Within r2SCAN+rVV10, tetrakis(ethylmethylamido)hafnium adsorbed on a full inhibitor layer of acetylacetone (enol) (bound by Hacac → C5H7O2* + ½ H2; 2.7 per nm²), less one molecule per cell, on pristine Cu(111) (surface cell area 1.48 nm²) is found to have a shortest distance from the molecule's H to the surface's Cu of 2.66 Å, a height of the precursor's Hf above the undisturbed layer's top heavy atom of 2.1 Å and a net Bader charge of the adsorbed molecule of -0.02 e.